Computed values

silicon (Si), Fe_i–In_Si, charge +1, spin 2, about Cs symmetry, nucleus: Si with 4 Si at 2.34 to 2.40 Å and 1 Fe at 2.84 Å, 2.84 Å from the atom with the most spin, mean of 2 alike by HSE06 hybrid DFT (remark: the isotropic part lacks core polarization) -> ²⁹Si principal hyperfine coupling constant (smallest in magnitude) -2.86 MHz, middle principal silicon-29 HFC value by magnitude -3.91 MHz, ²⁹Si A-tensor eigenvalue of greatest magnitude -5.32 MHz